DFT results

Crystal, Space group, Theory, Result
Ac₄Rh₃ intermetallic, C2/m, r²SCAN, Im ε_inter at ħω = 0.5 eV 27; Im ε_inter at ħω = 0.75 eV 20; Im ε_inter at ħω = 1 eV 20; Im ε_inter at ħω = 1.25 eV 22; Im ε_inter at ħω = 1.5 eV 21; Im ε_inter at ħω = 2 eV 19
BaYMg₄ intermetallic, F4̄3m, r²SCAN, Im ε_inter at ħω = 3 eV 9.4; Im ε_inter at ħω = 5 eV 2.7
CaPd₄ZnSn₂ intermetallic, R3̄m, r²SCAN, Im ε_inter at ħω = 0.5 eV 33; Im ε_inter at ħω = 0.75 eV 17; Im ε_inter at ħω = 1 eV 16; Im ε_inter at ħω = 1.25 eV 12; Im ε_inter at ħω = 1.5 eV 9.5; Im ε_inter at ħω = 2 eV 7.6
LaMg₅Ni₂ intermetallic, Immm, r²SCAN, Im ε_inter at ħω = 3 eV 7.1; Im ε_inter at ħω = 5 eV 3.4